{"formula": "Rh2 Sc1 Zr1", "sg": "Fm3̄m", "case": "(1 1 0) face, 4.6 Å thick", "xc": "HSE", "remark": "doubtful: it includes the strain energy of another functional's geometry", "E_surf [J/m2]": 1.51}
{"formula": "B1 lead monotelluride", "case": "(1 1 0) face, 11.4 Å thick", "xc": "SevenNet-l3i5 (machine-learned potential)", "E_surf [J/m2]": 0.35}
{"formula": "Ge1 Ni5", "sg": "Cmmm", "case": "(0 1 0) face, 5.2 Å thick", "xc": "HISS", "remark": "doubtful: it includes the strain energy of another functional's geometry", "E_surf [J/m2]": 1.34}
{"formula": "VPdS2", "sg": "P-6m2", "case": "(11-20) surface, 7.7 Å film", "xc": "HSEsol", "remark": "doubtful: it includes the strain energy of another functional's geometry", "E_surf [J/m2]": 1.24}
{"formula": "Ge2 Hf1 Ni1", "sg": "P4/nmm", "case": "(1 0 0) face, 3.8 Å thick", "xc": "HISS+SOC", "remark": "doubtful: it includes the strain energy of another functional's geometry", "E_surf [J/m2]": 1.68}
{"formula": "Al1 Cr1", "sg": "P4/nmm", "case": "(1 0 0) face, 11.9 Å thick", "xc": "r²SCAN", "E_surf [J/m2]": 2.73}
{"formula": "ZnIn2GeN4", "sg": "I-42m", "case": "(100) surface, 4.8 Å film", "xc": "HISS", "remark": "doubtful: it includes the strain energy of another functional's geometry", "E_surf [J/m2]": 2.88}
{"formula": "Al1 Au1 Ca1 Sr1", "sg": "Amm2", "case": "(0 1 0) face, 8.7 Å thick", "xc": "HSE", "remark": "doubtful: it includes the strain energy of another functional's geometry", "E_surf [J/m2]": 0.62}
{"formula": "Au3 Ni1 Pd2 Sn6", "sg": "C2/m", "case": "(1 0 0) face, 10.8 Å thick", "xc": "HSE", "remark": "doubtful: it includes the strain energy of another functional's geometry", "E_surf [J/m2]": 0.83}
{"formula": "Au1 Ti2", "sg": "I4/mmm", "case": "(0 0 1) face, 11.1 Å thick", "xc": "GGA-PBEsol", "E_surf [J/m2]": 2.91}
{"formula": "Fe2Ni3Cu", "sg": "P4/mmm", "case": "(110) surface, 7.0 Å film", "xc": "r²SCAN", "E_surf [J/m2]": 2.38}
{"formula": "As1 N2 S2 Y6", "sg": "C2/m", "case": "(1 1 0) face, 5.3 Å thick", "xc": "DFT-LDA", "remark": "doubtful: it includes the strain energy of another functional's geometry", "E_surf [J/m2]": 1.32}
{"formula": "Ag2Cu3", "sg": "R-3m", "case": "(10-11) surface, 7.0 Å film", "xc": "r²SCAN+D4", "E_surf [J/m2]": 1.44}
{"formula": "Mg1 Zr2", "sg": "C2/m", "case": "(101̄1) face, 8.2 Å thick", "xc": "DFT-LDA", "remark": "doubtful: it includes the strain energy of another functional's geometry", "E_surf [J/m2]": 1.43}
{"formula": "Ba1 Ge1 Ir1", "sg": "P4/nmm", "case": "(1 0 0) face, 6.3 Å thick", "xc": "r²SCAN+SOC", "remark": "doubtful: it includes the strain energy of another functional's geometry", "E_surf [J/m2]": 0.79}
{"formula": "Rh1 Sc3", "sg": "Pnma", "case": "(1 0 0) face, 9.8 Å thick", "xc": "r²SCAN", "E_surf [J/m2]": 1.52}
{"formula": "Cu2 S3 Zr1", "sg": "C2/m", "case": "(1 0 0) face, 9.1 Å thick", "xc": "WC", "remark": "doubtful: it includes the strain energy of another functional's geometry", "E_surf [J/m2]": 0.42}
{"formula": "Bi1 Ca1 Li1", "sg": "Pnma", "case": "(1 0 0) face, 11.5 Å thick", "xc": "DFT-LDA", "remark": "doubtful: it includes the strain energy of another functional's geometry", "E_surf [J/m2]": 0.95}
{"formula": "MAX-phase Hf₂AlC", "case": "(101̄0) face, 8.4 Å thick", "xc": "HSE", "remark": "doubtful: it includes the strain energy of another functional's geometry", "E_surf [J/m2]": 2.54}
{"formula": "Al2 Sc2 Zn1", "sg": "P4/mbm", "case": "(1 0 0) face, 9.8 Å thick", "xc": "r²SCAN", "E_surf [J/m2]": 1.55}
{"formula": "As1 Co1 Nb4", "sg": "P4/mcc", "case": "(1 0 1) face, 7.8 Å thick", "xc": "GGA-PBEsol", "E_surf [J/m2]": 2.34}
{"formula": "Bi1 In1 Pd2 Ti2", "sg": "I4̄2d", "case": "(1 1 0) face, 6.6 Å thick", "xc": "GGA-PBEsol", "E_surf [J/m2]": 1.56}
{"formula": "ordered Mg₀.₅Hg₀.₅Te", "sg": "I4̄2d", "case": "(1 1 0) face, 13.7 Å thick", "xc": "HSE", "E_surf [J/m2]": 0.23}
{"formula": "Cd1 Cl6 Rb2 Sn1", "sg": "R3̄", "case": "(101̄0) face, 4.4 Å thick", "xc": "GGA-PBEsol", "E_surf [J/m2]": 0.10}
{"formula": "AgHg2InS4", "sg": "Cm", "case": "(010) surface, 6.2 Å film", "xc": "r²SCAN", "E_surf [J/m2]": 0.25}
{"formula": "Mg1 Mn1 Zn6", "sg": "Amm2", "case": "(0 1 0) face, 12.4 Å thick", "xc": "r²SCAN", "remark": "doubtful: it includes the strain energy of another functional's geometry", "E_surf [J/m2]": 1.00}
{"formula": "Au5 Cu4", "sg": "I4/mmm", "case": "(0 0 1) face, 7.3 Å thick", "xc": "r²SCAN+SOC", "remark": "doubtful: it includes the strain energy of another functional's geometry", "E_surf [J/m2]": 1.32}
{"formula": "PdZnIn4", "sg": "P4/mmm", "case": "(101) surface, 14.8 Å film", "xc": "HSE", "remark": "doubtful: it includes the strain energy of another functional's geometry", "E_surf [J/m2]": 0.68}
{"formula": "Cd2 Se3 Zn1", "sg": "P3m1", "case": "(112̄0) face, 10.5 Å thick", "xc": "MACE-MPA-0 (machine-learned potential)", "E_surf [J/m2]": 0.24}
{"formula": "hafnium monosulfide (HfS)", "sg": "I4₁md", "case": "(1 1 0) face, 11.9 Å thick", "xc": "BEEF-vdW", "remark": "doubtful: it includes the strain energy of another functional's geometry", "E_surf [J/m2]": 1.64}
{"formula": "dilithium metasilicate (Li₂SiO₃)", "sg": "Cmc2₁", "case": "(1 1 0) face, 14.0 Å thick", "xc": "rigid-ion Morse (force field)", "E_surf [J/m2]": 1.01}
{"formula": "Mg1 Pt2 Ta1", "sg": "P4/mmm", "case": "(1 1 0) face, 8.1 Å thick", "xc": "r²SCAN", "E_surf [J/m2]": 2.07}